compound  space group  system  method  remark  energy of substitution [eV]
SrP  P-62m, no. 189  selenium dopant on a phosphorus site (Se_{P}) (site 1 of 2), substitution level 1/18  MS1  doubtful: it includes the strain energy of another functional's geometry  -0.34